Simulation summary

rutile SnO2 in P42/mnm, interstitial Au
functional: DD-RSH-CAM
remark: a lower state may be missing; a further charge may be stable; this method missed its lab check
lowest charge state that is stable: 0.00 e